First-principles data

crystal; symmetry; method; E_form [eV atom⁻¹]
Mn₂PbAs₂; I4/mmm; r²SCAN; -0.3
Rb₂CrF₅; Cmcm; r²SCAN; -3.1
KBe₂F₅; P-3; r²SCAN; -3.4
Ba₂UZrO₆; Fm-3m; r²SCAN; -3.5